Computed values

The Mg_Si-V_O complex in alpha-quartz silica (charge -1, spin 1/2, about C1 symmetry, nucleus: O with 2 Si at 1.61 to 1.62 Å, 1.62 Å from the atom with the most spin) was studied in HSE06, where its Fermi contact hyperfine coupling a_iso of ¹⁷O equals -44.6 MHz, its ¹⁷O anisotropic hfi parameter (A∥ − a)/2 equals -12.7 MHz, its electric quadrupole interaction constant eQV_zz/h of O-17 equals -5.18 MHz, its EFG asymmetry (Vxx − Vyy)/Vzz equals 0.42, its spin density integrated over the atom's Voronoi cell equals 0.075 electrons and its local s-channel spin population (PAW-sphere projection) equals 0.005 electrons.

Within binary-encounter-Bethe (BEB) theory on Hartree-Fock orbitals with an ωB97M-V threshold, gaseous Rh(SiH3)(CO) (name: carbonyl(silyl)rhodium) (remark: not checked against measurements; Hartree-Fock's electronic state may differ from DFT's) is found to have a maximum of the total ionization cross section σ_ion(E) for electron collisions of 12.9 Å² and an electron ionization (EI) cross-section peak energy of 75 eV.

solid Cu(S2CNMe2)2 (C2/c phase, molecular solid, 4 formula units in each primitive cell) was studied in rev-vdW-DF2 (remark: this method missed its lab check on differences between like compounds), where its ΔE_ZPE (gas minus crystal) equals -3.7 kJ mol⁻¹.

(1-ethyl-1,4-cyclohexadiene)(ethylbenzene)ruthenium adsorbed on a full inhibitor layer of acetic acid (bound by AcOH + NH2* → C2H3O2* + NH3; 4.3 per nm²), less one molecule per cell, on amorphous Si3N4 surface with 4.3 NH2 nm⁻² and 4.3 NH nm⁻² (at a gas pressure of 10 Pa, in a 1.16 nm² simulation cell) was studied in transition-state theory on optB88-vdW//r2SCAN+rVV10 (remark: not checked against measurements; crowded by its periodic images; one patch of a glass that a learned potential made; the slab has a lower form; with estimated vibrations), where its base-10 logarithm of the equilibrium fractional coverage of the intact adsorbate at 250 °C, without reactions equals -3.6.

Within HSE06-D3(BJ)//r2SCAN+rVV10, the etch step (*Si)3SiF + H2O(g) → (*Si)3Si(OH) + HF(g) (H2O replacing F) on Si(111), with one F on each top Si atom (1.15 nm² cell) (remark: its k-points omit Γ, so the gap may be too wide) is found to have a lowest unoccupied energy level of the slab relative to vacuum after the reaction step and removal of any gaseous product of -5.15 eV.

Within PBEsol on r2SCAN geometries, La on Hf's site (3.0 Å into the monoclinic HfO2(010) from the electrode's outer plane; nearest its centre are La at 0.0 Å, O at 2.3 Å and O at 2.3 Å) in a stack of TiN(001)/m-HfO2(010)/TiN(001) stack with 7.5 extra O atoms per nm² (remark: atoms' shifts narrowly missed their lab check; one small model of the interface; includes a wider rearrangement of the stack) is found to have an initial-state contribution to the defect-induced O 1s binding-energy shift ΔEB of an individual atom 2.3 Å from the defect center (algebraically lower of 2 distinct shifts at that distance) of -0.74 eV, a defect-induced ΔEB(O 1s) (initial state, one atom 2.3 Å from the defect center, higher of 2 distinct values there) of -0.08 eV, an initial-state contribution to the defect-induced O 1s binding-energy shift ΔEB of an individual atom 2.4 Å from the defect center (algebraically lower of 2 distinct shifts at that distance) of -0.33 eV, a defect-induced ΔEB(O 1s) (initial state, one atom 2.4 Å from the defect center, higher of 2 distinct values there) of 0.36 eV, an initial-state shift in the 1s binding energy of one oxygen atom caused by the defect centered 2.5 Å away of 0.14 eV and an initial-state contribution to the defect-induced O 1s binding-energy shift ΔEB of an individual atom 2.6 Å from the defect center (algebraically lower of 2 distinct shifts at that distance) of -0.24 eV.

Within r2SCAN, an O atom (bonded to 2 Ga and 2 Zn; 3.17 Å from the defect) at an O vacancy (charge 0; the missing O was bonded to 1 In, 1 Ga and 2 Zn; nearest metals Ga at 1.5 Å, Zn at 1.5 Å, Zn at 2.3 Å, In at 2.7 Å and Ga at 3.4 Å) in amorphous mixed oxide of indium, gallium and zinc in the atomic proportions 1:3:2 (remark: such values missed their lab check; a learned potential made the glass; the sign means little, as η is near 1) is found to have a ¹⁷O quadrupolar coupling constant C_Q of -2.20 MHz and an electric-field-gradient (EFG) asymmetry η of 0.99.

Within r2SCAN, an In atom (bonded to 5 O; 3.66 Å from the defect) at interstitial H (charge +1; as a hydroxyl; nearest metals Ga at 2.4 Å, Zn at 2.5 Å, Ga at 2.7 Å, Ga at 3.4 Å and Zn at 3.5 Å) in amorphous InGaZnO4 with a low mass density of 5.24 g cm⁻³ (remark: such values missed their lab check, which had only other elements; a learned potential made the glass) is found to have a ¹¹⁵In NMR quadrupolar coupling parameter C_Q of -381 MHz and an electric-field-gradient (EFG) asymmetry η of 0.62.

The reaction Zn(CO)* + 2 F* → Zn vacancy + ZnF2(CO)(g) at a top Zn atom (originally bonded to 5 F) on ZnF2(110) slab (simulation cell with a 1.65 nm² cross-section parallel to the surface) was studied in ωB97M-V//r2SCAN+rVV10 (remark: not checked against measurements), where its etch product desorption energy equals 4.20 eV.

Within r2SCAN+rVV10//rev-vdW-DF2, the surface reaction AlH3Cl* → AlH3* + Cl* on the Al-terminated γ-TiAl(110) surface (remark: this method puts whole depositions too far uphill; a bond is so stretched that an adsorbate may be little more than its pieces; the slab's lower magnetic state isn't used) is found to have a ΔEr (each adsorbed species calculated separately) of 0.70 eV.

the gas-phase reaction Ti(CH3CH(CH3)O)4 → Ti(CH3CH(CH3)O)3(CH3) + CH3CHO was studied in PBE0-D3(BJ), where its TS imaginary mode frequency (absolute value) equals 210 cm^-1, its stretched C–C distance of the dissociating bond in the transition state equals 2.41 Å, its Ti-O bond length in the transition state (breaking bond) equals 2.162 Å and its Ti···C distance in the TS geometry (bond making) equals 2.219 Å.

the reaction V(SiH3)Cl3(g) → VCl3(g) + SiH3(g) was studied in ωB97M-V//ωB97X-D3(BJ) (remark: not checked against measurements), where its bond dissociation energy at 0 K equals 1.36 eV.

oxygen vacancy (V_O) in amorphous indium gallium zinc oxide with In:Ga:Zn = 1:1:2 (EF at CBM, ½O2 as reference state, 162-atom structure no. 3) was studied in r2SCAN (remark: a learned potential made the glass; not checked against measurements), where its formation plus migration energy for long-range diffusion, from the lowest-energy site, charge state +2 equals 3.32 eV.

Within HSE06, interstitial H at the interfaces of Si3N4 on both polar surfaces of GaN (0.2 Å into the amorphous Si3N4 from interface 2, the N face, (000-1), of GaN against Si3N4, bonded to 1 N at charge +1, bonded to 1 N at charge -1) (remark: one site in one model) is found to have a net spin moment, q = +1 of 0.00 Bohr magnetons, a nearest-neighbor distance of the H atom, to N, charge state +1 of 1.02 Å and a net atomic charge on the H atom from IAO population analysis, charge state +1 of 0.31 e.

Sn2AuLi2 (I41/amd) (r2SCAN-relaxed structure) was studied in HSE06 + Boltzmann transport with a constant mean free path (remark: the same calculation in r2SCAN missed its lab check), where its effective carrier density derived from the magnitude of the averaged Hall coefficient at 295 K equals 0.989 ×10²² cm⁻³ and its Hall mobility at 295 K divided by the mean free path in nm equals 3.29 cm²/(V s).

Within r2SCAN+rVV10, the reaction Zn* + SiBr4(g) → [1 Si in Zn's place, with 2 Br adsorbed]* + ZnBr2(g) at a top Zn atom (originally bonded to 3 O) on ZnO(10-10) (wurtzite, P6_3mc, bare surface) (simulation cell with a 1.34 nm² cross-section parallel to the surface) (remark: not checked against measurements) is found to have a reaction energy for the conversion step of -3.68 eV.